* clean (111) surface of copper, surface Cu atom (bonded to 9 Cu, and to Cl of the adsorbate; level with the adsorbate-free surface's top heavy atom; one of 4 alike) beside reacted SiMeCl3 (split into CH3Cl2Si (on Cu) and Cl (on Cu)), adsorbate coverage of 1.14 per nm²: RPBE ΔSCF on r²SCAN+rVV10 geometries (remark: its lab check passed, but had no case like this; other products may be lower) Cu 2p3/2 binding energy (referenced to the Fermi level, calibrated to one measured line) 932.60 eV, XPS chemical shift of Cu 2p3/2 from the substrate component -0.21 eV